{"compound": "PbRh6Sn", "space_group": "Cmmm", "method": "DFT (r2SCAN)", "mass per unit volume [g/cc]": 12.68, "average nearest-neighbor distance [angstrom]": 2.763, "unit-cell edge length a [angstrom]": 5.689, "b-axis length [angstrom]": 7.615, "unit cell dimension c [angstrom]": 5.705, "mean Sn–neighbor distance (12 nearest neighbors) [angstrom]": 2.785}
{"compound": "RuPd5Pt3", "space_group": "Imm2", "method": "DFT (r2SCAN)", "mass per unit volume [g/cc]": 15.08}
{"compound": "AgAu4Cu3O8", "space_group": "Pm", "method": "rev-vdW-DF2", "mass per unit volume [g/cc]": 9.172, "average nearest-neighbor distance [angstrom]": 1.956, "unit-cell edge length a [angstrom]": 5.917, "b-axis length [angstrom]": 3.024, "unit cell dimension c [angstrom]": 12.47, "angle between the a and c axes of the conventional cell [degrees]": 99.87}
{"compound": "K2MoRbSe4", "space_group": "I-42m", "method": "DFT (r2SCAN)", "mass per unit volume [g/cc]": 3.615, "average nearest-neighbor distance [angstrom]": 2.724, "mean K–neighbor distance (4 nearest neighbors) [angstrom]": 3.257, "mean Rb–neighbor distance (4 nearest neighbors) [angstrom]": 3.392}